Simulation summary

Compound  Symmetry  Functional  Remark  Result
orthorhombic Sc4ZrSb5  Immm  r2SCAN+rVV10  -  mean atoms-in-molecules (AIM) charge on Sc 1.57 e; mean atoms-in-molecules (AIM) charge on Zr 1.56 e; mean atoms-in-molecules (AIM) charge on Sb -1.57 e
hexagonal BaZn  P63/mmc  r2SCAN+rVV10  metallic, and in good metals electrons carry most of the heat  bulk-to-shear modulus ratio 2.62; longitudinal speed of sound 2.18 km s⁻¹; shear-wave speed c_s 1.10 km s⁻¹; mean sound speed 1.23 km s⁻¹; T_Debye 108 K; minimum lattice thermal conductivity κ_min 0.21 W/(m·K)